Formula & System & Method & Remark & Reactive adsorption energy relative to the gas-phase molecule (negative = exothermic) [eV] \\
\hline
SiMe3Cl adsorbed on hydroxylated β-Ga2O3(010), with 5.8 terminal OH and 5.8 bridging OH per nm² & coverage 0.73 per nm², reacted: split into SiC3H9 (on O) and Cl (on Ga), 1 Si-Cl bond opened & HSE06-D3//r2SCAN+rVV10 & not checked against measurements; other products may be lower & -1.77 \\
NF3/hydroxylated bixbyite Y2O3(111), bridging OH density 3.1 nm⁻² & coverage 0.52 per nm², reacted: split into NO (with O from the surface, on O and Y) and 3 × F (on Y), 3 F-N bonds opened & HSE06-D3//r2SCAN+rVV10 & not checked against measurements; other products may be lower & -6.63 \\
SiCl4 adsorbed on bare GaN(10-10) & coverage 1.01 per nm², reacted: split into SiCl3 (on Ga and N) and Cl (on Ga), 1 Si-Cl bond opened & ωB97M-V//r2SCAN+rVV10 & not checked against measurements; other products may be lower & -3.20 \\
HF adsorbed on AlN(0001), with OH on three in four of the top Al atoms and H2O on the rest & coverage 1.00 per nm², reacted: split into F (unbound) and H (on O), 1 F-H bond opened & HSE06-D3//r2SCAN+rVV10 & not checked against measurements; the slab has an unscreened polarization field; the surface is metastable, as it has a lower form; other products may be lower & -0.90 \\
ZrCl4 adsorbed on dehydrated a-SiO2 with strained, exposed Si sites and a free OH density of 1.4 nm⁻² & coverage 0.69 per nm², reacted: split into ZrCl3 (on O) and Cl (on Si), 1 Zr-Cl bond opened & r2SCAN+rVV10 & this method missed its lab check; one small patch, and a learned potential made the glass; the surface is metastable, as it has a lower form; other products may be lower & -2.93 \\
atomic O adsorbed on β-Si3N4(0001) with 6.0 Si-H and 6.0 NH per nm² & coverage 0.67 per nm², reacted: OH (with H from the surface, on Si) & rev-vdW-DF2//r2SCAN+rVV10 & not checked against measurements; other products may be lower & -6.63 \\
Si2H6 adsorbed on bare Co(0001) & coverage 1.19 per nm², reacted: split into Si2H4 (on Co) and 2 × H (on Co), 2 Si-H bonds opened & vdW-DF2 & the same calculation in r2SCAN+rVV10 missed its lab check; other products may be lower & -1.36 \\
acetone adsorbed on Si0.5Ge0.5(100)-(2×1), with one H on each dimer atom & coverage 0.82 per nm², reacted: C3H7O (with H from the surface, on Si) & RPBE-D3//r2SCAN+rVV10 & not checked against measurements; one random arrangement of the alloy; other products may be lower & -1.45 \\
HCl(ads) on bare β-phase Mo2N(001) & coverage 0.69 per nm², reacted: split into Cl (on Mo) and H (on Mo), 1 Cl-H bond opened & vdW-DF2 & the same calculation in r2SCAN+rVV10 missed its lab check; the surface is metastable, as it has a lower form; other products may be lower & -2.32 \\
Co(CO)3(NO) adsorbed on Si(100)-(2×1), with one H on each dimer atom & coverage 0.85 per nm², reacted: 1 of its O on 1 Si, its N on 1 Si, inserted into a surface bond, and in the surface 1 Si-Si bond opened & RPBE-D3//r2SCAN+rVV10 & not checked against measurements; other products may be lower & -0.10 \\
Sn(NMe2)4 adsorbed on amorphous HfO2 with 6.7 OH per nm² & coverage 0.84 per nm², reacted: SnC8H25N4 (with H from the surface, on Hf and O) & r2SCAN+rVV10 & not checked against measurements; one small patch, and a learned potential made the glass; other products may be lower & -2.62 \\
RuO4 adsorbed on bare Ta(110) & coverage 0.81 per nm², reacted: split into RuO (on Ta) and 3 × O (on Ta), 3 Ru-O bonds opened & vdW-DF2 & the same calculation in r2SCAN+rVV10 missed its lab check & -14.62 \\
InCl3 adsorbed on bare W(110) & coverage 0.88 per nm², reacted: split into In (on W) and 3 × Cl (on W), 3 In-Cl bonds opened & rev-vdW-DF2 & the same calculation in r2SCAN+rVV10 missed its lab check; counts from the monomer, though the vapour can be largely dimers & -5.69 \\
H2S/C54-TiSi2(001) adsorption system with a bare substrate & coverage 0.64 per nm², reacted: split into SH (on Si and Ti) and H (on Si and Ti), 1 S-H bond opened & r2SCAN+rVV10 & not checked against measurements; the thin slab distorts; the surface is metastable, as it has a lower form; other products may be lower & -1.81 \\
GaMe3 adsorbed on hydroxylated wurtzite ZnO(0001), with 5.6 bridging OH per nm² & coverage 0.92 per nm², reacted: split into GaC2H6 (on O) and CH3 (on Zn), 1 Ga-C bond opened & RPBE-D3//r2SCAN+rVV10 & not checked against measurements; the slab has an unscreened polarization field; other products may be lower & -2.17 \\
Si2H6 adsorbed on bare rutile SnO2(110) & coverage 0.78 per nm², reacted: split into 2 × SiH3 (on O), 1 Si-Si bond opened & r2SCAN+rVV10 & not checked against measurements; electrons probably enter the slab's conduction band, so it's sensitive to the cell and method; depends on the slab's thickness; other products may be lower & -3.94 \\
COS adsorbate on the clean (111) surface of iridium & coverage 0.98 per nm², reacted: split into CO (on Ir) and S (on Ir), 1 S-C bond opened & rev-vdW-DF2 & the same calculation in r2SCAN+rVV10 missed its lab check; other products may be lower & -3.74 \\
Ti(NMe2)4 adsorbed on hydroxylated anatase TiO2(001), with 4.7 terminal OH per nm² & coverage 0.78 per nm², reacted: TiC8H25N4 (with H from the surface, on O) & r2SCAN+rVV10 & not checked against measurements; the real surface's reconstruction is left out; other products may be lower & -2.12 \\
BCl3 on clean CoSi2(111) with a Si-Co-Si trilayer termination & coverage 0.91 per nm², reacted: split into BCl2 (on Co and Si) and Cl (on Co and Si), 1 B-Cl bond opened & rev-vdW-DF2 & not checked against measurements; other products may be lower & -1.05 \\
AsH3 on a (2×2)-O overlayer at hcp hollows on Ru(0001), θ_O = 1/4 ML & coverage 0.99 per nm², reacted: split into As (on Ru) and 3 × H (on Ru), 3 As-H bonds opened & RPBE & not checked against measurements; other products may be lower & -2.06 \\
SiH2I2 precursor or reactant on an unpassivated monoclinic ZrO2(-111) surface & coverage 0.75 per nm², reacted: split into SiH2I (on O and Zr) and I (on Zr), 1 I-Si bond opened & HSE06-D3//r2SCAN+rVV10 & not checked against measurements; other products may be lower & -3.27 \\
SiH3 adsorbed on the clean NiSi(010) surface, indexed in the Pnma setting with b shortest & coverage 0.89 per nm², reacted: split into SiH2 (on Ni and Si) and H (on Si), 1 Si-H bond opened & vdW-DF2 & not checked against measurements; the thin slab distorts; the surface is metastable, as it has a lower form; other products may be lower & -2.49 \\
SiCl2 adsorbed on bare RuAl(110) & coverage 1.00 per nm², reacted: split into SiCl (on Al and Ru) and Cl (on Al and Ru), 1 Si-Cl bond opened & rev-vdW-DF2 & the same calculation in r2SCAN+rVV10 missed its lab check; other products may be lower & -3.87 \\
Hf(NMe2)4 adsorbed on TiN(111), with a full layer of O in the places of the next N, and H on one O in three & coverage 0.62 per nm², reacted: HfC8H27N4 (with H3 from the surface, on O) & r2SCAN+rVV10 & not checked against measurements; an idealized termination; other products may be lower & -3.11 \\